[DFT-HSE06] monoclinic ZrO₂ (space group P2₁/c, no. 14), Cl incorporated on the O sublattice adjacent to Ta incorporated on the Zr sublattice (ClO–TaZr), charge -1, spin 1/2, on the O site with 3 Zr at a mean 2.09 Å, about C1 symmetry, nucleus: Zr with 6 O at 2.03 to 2.26 Å and 1 Cl at 2.60 Å, 3.64 Å from the atom with the most spin (remark: hardly checked against measurements for such a metal; this charge is never the stable one; the isotropic part is numerically unsure by about 3 MHz; the isotropic part lacks core polarization): smallest-magnitude principal value of the ⁹¹Zr hyperfine tensor = -12.7 MHz, intermediate-magnitude principal value of the ⁹¹Zr hyperfine tensor = -13.3 MHz, largest-magnitude principal value of the ⁹¹Zr hyperfine tensor = -15.8 MHz